Simulation summary

iron (Fe) (space group Im-3m) (sheared along [100] on (001), cell otherwise free to relax) was studied in GGA-PBEsol, where its net magnetic moment of the 1-atom cell under a shear strain of 17.5% equals 2.22 μB, its net magnetic moment of the 1-atom cell under a shear strain of 18.4% equals 2.23 μB, its net magnetic moment of the 1-atom cell under a shear strain of 18.8% equals 2.23 μB and its net magnetic moment of the 1-atom cell under a shear strain of 19.2% equals 2.24 μB.